Crystal & Space group & System & Theory & Remark & Result \\
\hline
cobalt triantimonide & Im-3 & neutral antimony vacancy (VSb), 32-atom supercell, Sb-rich conditions & DFT (PBEsol) & doubtful: it includes the strain energy of another functional's geometry & E_form 3.45 eV \\
InAl2N3 & P3m1 & - & HSE06 hybrid DFT & - & computed largest E_g near the Fermi energy 1.671 eV; computed HOMO-LUMO energy gap ΔE_HL 1.671 eV \\